Calculated properties

Crystal; Space group; Case; Theory; Remark; E_surf [J/m2]; measured
CoNiGeSi; P4mm; (110) surface, 6.6 Å film; DFT-LDA; -; 1.34; -
orthorhombic VIrO4; Cmmm; (100) slab, 9.4 Å thick film; DFT-LDA; -; 1.42; -
monoclinic Co3Al8; C2/m; (100) slab, 12.1 Å thick film; DFT-LDA; -; 1.11; -
hexagonal close-packed Ru; -; (10-10) slab, 9.3 Å thick film; MACE-MPA-0 (machine-learned potential); -; 2.86; -
rhombohedral K4ZnP2; R-3m; (11-20) slab, 11.3 Å thick film; LAK; doubtful: it includes the strain energy of another functional's geometry; 0.34; -
AgCuAl2; Imm2; (100) surface, 7.3 Å film; PW91; -; 1.02; -
zinc-blende CdTe; F-43m; (110) slab, 11.4 Å thick film; GGA-PBEsol; doubtful: it includes the strain energy of another functional's geometry; 0.28; -
rhombohedral Y2O3; R-3c; (0001) slab, 10.1 Å thick film; PW91; doubtful: it includes the strain energy of another functional's geometry; 1.38; Y2O3 (cubic, Ia-3): mean surface energy 1.66 J/m² (surface enthalpy)
hexagonal KCaCO3F; P-6m2; (11-20) slab, 10.3 Å thick film; GGA-PBE; -; 0.41; -
monoclinic ZrTiSi4; P2/c; (001) slab, 6.4 Å thick film; PET-MAD-S 1.6 (machine-learned potential); -; 1.96; -
bcc Fe; Im-3m; (001) slab, 11.2 Å thick film; EAM (force field); -; 1.79; Fe (Im-3m): mean surface energy 2 J/m² (rounded value)
2H-GaP; -; (10-10) slab, 13.3 Å thick film; PET-OMat-S (machine-learned potential); -; 0.65; GaP (F-43m): surface energy 2.6 J/m² (single crystal, (100) face, indentation bend fracture)
ScCu2AlO4; P-3m1; (11-20) surface, 4.5 Å film; SevenNet-0 (machine-learned potential); -; 1.04; -
monoclinic HfTiO4; P21/m; (010) slab, 7.3 Å thick film; GGA-PBE; doubtful: the cells may differ in a second way, such as a distortion that only some of them made, so their differences needn't come from the stated change; 0.48; -
Mo; Im-3m; (110) surface, 4.5 Å film; r2SCAN+D3(BJ)-ATM+SOC; -; 3.22; Mo (bcc, Im-3m): mean surface energy 2.2 J/m²
monoclinic Pt2NiCd; C2/m; (010) slab, 4.1 Å thick film; DFT-LDA; -; 2.15; -
PbCdTe2; R-3m; (11-20) surface, 6.7 Å film; RPBE; doubtful: it includes the strain energy of another functional's geometry; 0.31; -
orthorhombic ZrTiO4; P21212; (010) slab, 7.7 Å thick film; rigid-ion Morse (force field); -; 1.93; -
trigonal MnNiTe2; P-3m1; (10-10) slab, 10.4 Å thick film; MACE-MPA-0 (machine-learned potential); -; 0.23; -
Ru2Rh; Cmcm; (001) surface, 4.3 Å film; r²SCAN; doubtful: it includes the strain energy of another functional's geometry; 2.54; -
tetragonal Hf2Ge; I4/mcm; (101) slab, 6.2 Å thick film; GGA-PBEsol; -; 2.21; -
trigonal PdNiSeTe; P3m1; (11-20) slab, 5.9 Å thick film; DFT-LDA; doubtful: it includes the strain energy of another functional's geometry; 0.71; -
rhombohedral MgZrSb2; R-3m; (11-20) slab, 6.0 Å thick film; GGA-PBEsol; -; 1.01; -
orthorhombic SrCaGe; Pnma; (001) slab, 13.8 Å thick film; SevenNet-l3i5 (machine-learned potential); -; 0.38; -